Calculated properties

compound; symmetry; case; functional; remark; result
rutile tin dioxide; P42/mnm, no. 136; N–Sb complex (N(O)–Sb(Sn)), charge +1, spin 1/2, about Cs symmetry, nucleus: Sn with 5 O at 2.04 to 2.13 Å and 1 N at 2.14 Å, 2.14 Å from the atom with the most spin; r2SCAN on HSE06 geometries; -; atomic spin population (Voronoi partitioning) -0.007 electrons
aqueous-phase redox equilibrium [GeCl3(OH)2]⁻ + 2 e⁻ + 2 H⁺ ⇌ [GeCl3]⁻ + 2 H2O; -; -; ωB97M-V/SMD//B3LYP-D4 with 12 explicit outer waters; the method's mean absolute error on like measurements is 0.19 V; standard reduction potential vs. SHE -0.01 V
clean In0.5Ga0.5As(110) surface; -; recoil ejection of In from the surface, primary knock-on atom In, 0.71 Å deeper than the outermost atom, 3 In–As bonds to the slab, directed along the normal toward vacuum, 1.46 nm² cell, 0 K; r2SCAN; not checked against measurements; unrelaxed removal energy of neutral In (all atoms fixed) 5.33 eV
ZrO2 (polar orthorhombic Pca2₁) doped with Be on 3.12% of the cation sublattice and charge-balanced by vacancies on 1.56% of O sites; -; (111) thin film, in-plane biaxial strain +2%, one Zr31BeO63 quasirandom supercell, homogeneous ferroelectric switching along the Pbcm path in which O²⁻ penetrates the cation planes; r2SCAN+rVV10; -; "mean distance moved by the anions relative to the cations 0.825 Å; mean effective charge of an anion over its switching displacement -2.03 e"
hydroxylated α-Al2O3(0001) surface with 15.3 bridging OH groups per nm²; -; band of the umbrella of CH3 bonded to C (one mode per cell) at the reacting site after the step O-H* + Si(nPr)Cl3 → O-Si(nPr)Cl2* + HCl, lateral cell size 1.4 nm²; r2SCAN+rVV10; "not checked against measurements; the product may have lower forms"; absolute IR intensity A per cell (E-field perpendicular to the surface) 0.1 km/mol
amorphous In-Ga-Zn oxide (In:Ga:Zn = 3:2:1); -; "O atom (neighbours Ga at 2.08 Å (which has 4 O), In at 2.09 Å (5 O), In at 2.14 Å (5 O), In at 2.50 Å (6 O); 2.47 Å from the defect) at an O vacancy (charge +2; the missing O was bonded to 1 In, 1 Ga and 1 Zn; nearest metals Ga at 2.2 Å, In at 2.5 Å, Zn at 2.6 Å, In at 3.1 Å and Ga at 3.5 Å), 1 eV broadening, energy scale calibrated to ZnO's measured peak"; LAK with a full core hole on r2SCAN geometries; "such values missed their lab check; a learned potential made the glass"; "oxygen K-edge photoabsorption onset (defined by σ reaching 0.25 Mb) 531.39 eV; normalized first moment of the O K-edge XAS spectrum over 528–548 eV 538.33 eV; O K-edge XAS peak position (1st of 3 peaks) 532.5 eV; energy of the 2nd of 3 peaks in the O K-edge XANES 538.8 eV; photon energy at the 3rd of 3 O K-edge absorption maxima 545.2 eV"
one B atom on free-standing monolayer h-BN with a six-atom hole (one ring) whose 6 rim atoms each carry one H; -; where it lands; r2SCAN+rVV10; -; total magnetic moment 1 μ_B
gaseous Ti(OEt); -; name: ethoxotitanium; binary-encounter-Bethe (BEB) theory on G0W0 levels//ωB97X-D3(BJ); "not checked against measurements; a ground state's spin is unsure"; "electron-impact total ionization cross section (TICS) at 50 eV 12.7 Å²; electron-impact total ionization cross section (TICS) at 70 eV 13.3 Å²; electron-impact total ionization cross section (TICS) at 100 eV 12.9 Å²; electron-impact total ionization cross section (TICS) at 200 eV 10.3 Å²; electron-impact total ionization cross section (TICS) at 500 eV 6.12 Å²; electron-impact total ionization cross section (TICS) at 1000 eV 3.74 Å²"
the gas-phase protolysis Ir(hfac)(CO)2 + HCl → IrCl(CO)2 + Hhfac; -; Hhfac: hexafluoroacetylacetone (enol), hfac: hexafluoroacetylacetonate; ωB97X-D3(BJ); -; "Ir–O bond distance (reacting bond, first reactant) 2.05 Å; Mayer bond order of the reacting Ir-O bond in the first reactant 0.88; Hirshfeld partial charge on the Ir atom of the first reactant 0.10 e; separation between the H and Cl atoms of the second reactant's reacting bond 1.28 Å; Mayer bond order in reactant 2 of the H–Cl bond involved in the reaction 0.99"
Br-covered Si(001)-2×1; -; neutral Sn atom on Si's site, 2.36 nm² cell; rev-vdW-DF2//r2SCAN+rVV10; r2SCAN+rVV10 missed its lab check; E_seg, 9th → 6th layer (negative if favorable) -0.01 eV
c-indium oxide; -; Mo–vacancy complex (Mo(In)–V(In)), charge +1, spin 1/2, on the In site with 6 O at a mean 2.18 Å and the In site with 6 O at a mean 2.19 Å, about C1 symmetry, nucleus: Mo with 6 O at 1.75 to 2.20 Å, part of the defect, 5.45 Å from the atom with the most spin; HSE06; "not checked against measurements; this charge is never the stable one"; "molybdenum-95 NQCC -6.92 MHz; quadrupolar asymmetry parameter η_Q 0.37"
bare Ru(0001) slab; -; Si atom (bonded to 3 O and C) of intact adsorbed Si(nPr)(OMe)3, surface coverage 0.63 nm⁻²; r2SCAN ΔSCF on r2SCAN+rVV10 geometries; not checked against measurements; "core-level Si 2p3/2 binding-energy shift (relative to Si bonded to 3 O and C in gaseous Si(nPr)(OMe)3, after adding the adsorbate-free surface's work function) 0.47 eV; initial-state part of the Si 2p3/2 shift (relative to Si bonded to 3 O and C in gaseous Si(nPr)(OMe)3, after adding the adsorbate-free surface's work function) 2.33 eV; final-state (screening) part of the Si 2p3/2 shift (relative to Si bonded to 3 O and C in gaseous Si(nPr)(OMe)3, after adding the adsorbate-free surface's work function) -1.86 eV"
low-cristobalite SiO2(101) (single-silanol coverage: 4.9 nm⁻²); -; "band of the wag of CH2 bonded to C and N (the higher in wavenumber of 2 such; one mode per cell) at the reacting site after the step O-H* + SiMe3(NEt2) → O-SiMe2(NEt2)* + CH4, lateral cell size 1.6 nm²"; r2SCAN+rVV10; "such values missed their lab check in r2SCAN+rVV10; the product may have lower forms"; harm. freq. 1413 1/cm
gas-phase dissociative ionization e⁻ + Ni(OH)(iPr-amd) → Ni(OH) + iPr-amd⁺ (rearranged) + 2 e⁻; -; iPr-amd: N,N'-diisopropylacetamidinato; B2GP-PLYP-D3(BJ)//ωB97X-D3(BJ); "not checked against measurements; spin-contaminated; an electronic state is unsure"; E_th (thermochemical, 0 K) 9.69 eV
V(NH3)(H2O)5²⁺ (aq); -; six-coordinate octahedral, total spin 3/2; B3LYP-D4/C-PCM with 12 explicit outer waters; -; "average V–NH3 bond length 2.201 Å; average vanadium–water bond length 2.175 Å; count of donated hydrogen bonds to outer-sphere water 10; number of hydrogen bonds donated to the solute by outer-shell water molecules 2"
ordered Ga0.75Al0.25P; P-43m, no. 215; Re substituting for Ga (Re(Ga)), alloy with ordered site occupancies; r2SCAN; the spin is unsure; "N_unpaired (q = +2) 2; N_unpaired (q = +1) 1; N_unpaired (q = 0) 0.0; N_unpaired (q = -1) 1; Re local moment for q = +2 (PAW sphere) 1.32 μ_B; Re local moment for q = +1 (PAW sphere) 0.71 μ_B"